Calculated properties

At the hybrid DFT (HSE06) level, Ag_i in monoclinic hafnium dioxide in P2_1/c (lowest formation energy configuration for each q) (remark: not checked against measurements) shows a change in formation energy at a hydrostatic volume change of -1.5% (charge +1, Fermi level at the valence band top) of 213 meV, a change in formation energy at a hydrostatic volume change of +1.5% (charge +1, Fermi level at the valence band top) of -223 meV, a change in formation energy at -2% biaxial strain in the (001) plane (charge +1, Fermi level at the valence band top) of 324 meV, a change in formation energy at +2% biaxial strain in the (001) plane (charge +1, Fermi level at the valence band top) of -354 meV, a change in formation energy at -1% strain under uniaxial stress along [100] (charge +1, Fermi level at the valence band top) of 49 meV and a change in formation energy at +1% strain under uniaxial stress along [100] (charge +1, Fermi level at the valence band top) of -48 meV.
According to DFT-PBEsol, Mg_In in zinc-blende indium(III) arsenide (q = -1) has a distance from Mg to As (the 4 nearest As) of 2.59 Å.
According to rev-vdW-DF2, the band of the rock of CH3 bonded to C (mixed with the skeletal bend at N bonded to two C and Hf; skeletal bend at Hf bonded to three N and O; the 3rd highest in wavenumber of 3 such; one mode per cell) at the reacting site after the step O-H* + Hf(NEtMe)4 → O-Hf(NEtMe)3* + HNEtMe on (OH + H)/Si(100)-(2×1) with one pair on every dimer and all pairs oriented alike along the row (cell covering 1.2 square nanometres) (remark: not checked against measurements; the product may have lower forms) has an infrared intensity (per cell, field normal to the surface) of 0.6 km/mol.
According to r2SCAN+rVV10, a 2-atom Ni cluster on TiN(111), with a full layer of O in the places of the next N (lowest heaped or upright form) (remark: an idealized termination) has a shortest Ni-Ni distance within the cluster of 2.20 Å, a shortest distance to a surface O atom of 2.05 Å, a net Bader charge on the cluster of 0.76 e, a net Hirshfeld spin moment on the cluster of 2.9 μB and an adhesion energy against the free cluster frozen in this shape (positive if bound) of 2.44 eV.